First-principles data

Ca-substituted perovskite BaZrO3 (1 Ca on Ba sites per 8 formula units), stress-free, space group Pm, pseudocubic axes a ≤ b ≤ c / GGA-PBEsol (remark: not checked against measurements; the cell is polar, so this may be a frozen ferroelectric's response; includes local shifts around the defects) / ionic polarisation using formal charges 9.8 μC/cm²
rutile TiO2 supercell (16 formula units) with 1 Ca and 2 Ta substituting for Ti atoms, lowest arrangement found, stress-free, space group P1, the ideal rutile cell's axes a ≤ b / DFT-LDA (remark: not checked against measurements; the rutile cell can't hold a distortion that may lower it; functionals disagree on how polar it is; the cell is polar, so this may be a frozen ferroelectric's response; undoped rutile TiO2 comes out much too soft; includes local shifts around the defects) / ionic polarisation using formal charges 4.1 μC/cm²